First-principles data

| crystal | space group | system | functional | remark | result |
|---|---|---|---|---|---|
| tetragonal MnN | I4/mmm | under biaxial strain of +1% in the (001) plane | PET-OMat-S (machine-learned potential) | - | volume per atom 8.6 Å3/atom |
| tetragonal SnCoAg₂S₄ | I-4 | under biaxial strain of +0.5% in the (001) plane | HSE06 | - | calculated band gap 2.03 eV |
| trigonal Sn₃Ag₃Cu₄ | P3m1 | at the lattice parameters of Cu₄In₃Sn₃ | r2SCAN | doubtful | density of states within about 0.2 eV of the Fermi energy 0.365 states/eV per atom |
| monoclinic ordered Hg₀.₂Zn₀.₈Se₀.₂Te₀.₈ | Cm | at a pressure of 4.5 GPa | HSE06 | - | volume per atom 26.7 Å3/atom |
| trigonal WV₂CrN₄ | P3m1 | P3m1-ordered, unlike-pair fraction 9% | r2SCAN | - | calculated band gap 0.00 eV |
| orthorhombic ordered InGaSn₀.₅Ge₀.₅S₃ | Amm2 | - | PET-OMat-S (machine-learned potential) | - | volume per atom 21.6 Å3/atom |
| tetragonal Y₂O₂Te | I4/mmm | under biaxial strain of +1% in the (110) plane | DD-PBE0 | - | calculated Eg^dir 3.125 eV |
| tetragonal ordered Hf₀.₅Ti₂.₅Fe₂Cu | I4/mmm | - | TM | - | density of states within about 0.4 eV of the Fermi energy 0.739 states/eV per atom |